With SevenNet-0+D3(BJ) (machine-learned potential), we obtain for PbHfSi₂O₈ (space group Imm2) a lowest zone-center optical phonon frequency (negative if imaginary) of -199.9 cm-1. With r2SCAN, we obtain for D022 titanium trialuminide a lowest zone-center optical phonon frequency (negative if imaginary) of 206.4 cm-1. Calculations on Zr3Mo3C4Si2 (space group P-3m1) with SevenNet-l3i5 (machine-learned potential) yield a lowest zone-center optical phonon frequency (negative if imaginary) of 61.26 cm-1. Calculations on NbW (space group Cmmm) (+0.75% uniaxial strain along [010]) with PET-OMat-S (machine-learned potential) yield a lowest zone-center optical phonon frequency (negative if imaginary) of 155.2 cm-1.